compound	space group	case	theory	remark	E_f [eV]
orthorhombic Hf3ZrO8	Amm2, #38	point defect Zr_Hf^{0} (site 2 of 2), relative to the pure elements, supercell of 24 atoms	r2SCAN meta-GGA	doubtful: it includes the strain energy of another functional's geometry	0.28